Calculated properties

Compound	Space group	System	Functional	Remark	Result
Al₂Rh	#123	-	PW91	-	density of states within about 0.4 eV of the Fermi level 0.380 states/eV per atom
HfN₃Zr₂	#8	neutral N vacancy defect (site 6 of 6), 36-atom cell	r2SCAN+D3(BJ)-ATM	-	density of states within about 0.4 eV of the Fermi level 0.270 states/eV per atom
CeNiAs	P63/mmc	-	DFT-r2SCAN	doubtful	density of states within about 0.4 eV of the Fermi level 1.104 states/eV per atom; spin polarisation near the Fermi level 69.06 %
Mg2SnZnO4	P4/mmm	-	DFT-PBE	-	density of states within about 0.4 eV of the Fermi level 0.115 states/eV per atom
Ba₂FeNbO₆	#123	-	DFT-PBE	-	density of states within about 0.4 eV of the Fermi level 0.219 states/eV per atom; spin polarisation near the Fermi level -38.16 %; largest spin moment on one atom 3.314 μB
N₆Nb₄TaZr	#8	-	DFT-PBEsol	-	density of states within about 0.4 eV of the Fermi level 0.308 states/eV per atom; energy of mixing from TaNb2N3 and ZrNb2N3 in the Amm2 structure 7.003 meV/atom
S₂Ti	-	substitutional Al on the Ti site in a sheet, 25% Al	DFT (LDA)	doubtful	density of states within about 0.4 eV of the Fermi level 0.233 states/eV per atom
CGe₃PbSi₂Sn	#6	-	LAK	-	density of states within about 0.4 eV of the Fermi level 0.098 states/eV per atom
LiPtGa2	Fm-3m	Sn substituting for Ga, 1 in 16	DFT-PBEsol	-	density of states within about 0.4 eV of the Fermi level 0.234 states/eV per atom
MoS₄V	#187	-	PBE+D3(BJ)	-	density of states within about 0.4 eV of the Fermi level 0.292 states/eV per atom; spin polarisation near the Fermi level -19.16 %; largest spin moment on one atom 0.694 μB
TaMoN2	P-6	Nb substituting for Ta (6-fold site), 16.7% Nb	DFT-PBE	-	density of states within about 0.4 eV of the Fermi level 0.508 states/eV per atom
N₅Ti₄Zr₄	#115	substitutional C on the N site (next to 2 Ti and 4 Zr), 10% C	DFT-PBEsol	-	density of states within about 0.4 eV of the Fermi level 0.572 states/eV per atom